DFT results

ordered Mg0.75Cd0.25Te in P-4m2, No. 115, (001) surface plane by r²SCAN+rVV10 (remark: may be polar) => surface energy σ 1.4 J/m^2
Ge6Mn6Zr in P6/mmm, No. 191, (0001) surface plane by RPBE => surface energy σ 1.3 J/m^2
Fe11Si5 in I4/mmm, No. 139, (103) surface plane by r2SCAN meta-GGA => surface energy σ 2.0 J/m^2
ordered Mg0.25Zn0.75O in Cm, No. 8, (010) surface plane by r2SCAN meta-GGA => surface energy σ 1.3 J/m^2
NiO6TeTi in P-31c, No. 163, (0001) surface plane by r²SCAN+U (remark: may be polar) => surface energy σ 1.7 J/m^2
Na2BaGeO4 in I-42m, (112) surface by r2SCAN meta-GGA => surface energy σ 0.9 J/m^2
ordered Mg0.8Cd0.2Te in I-4, No. 82, (310) surface plane by r2SCAN meta-GGA => surface energy σ 0.4 J/m^2
ordered GeTe0.8S0.2 in Imm2, No. 44, (141) surface plane by r²SCAN+rVV10 => surface energy σ 0.4 J/m^2
BGe3Zr5 in P63/mcm, No. 193, (11-20) surface plane by r2SCAN meta-GGA => surface energy σ 1.9 J/m^2
BIn7P8S8Zn8 in P1, No. 1, (-412) surface plane by r2SCAN meta-GGA => surface energy σ 0.6 J/m^2
Ca2Al2O5 in Ima2, (110) surface by r²SCAN+rVV10 => surface energy σ 1.7 J/m^2
Ge3PtSr in I4mm, No. 107, (103) surface plane by r2SCAN meta-GGA => surface energy σ 0.9 J/m^2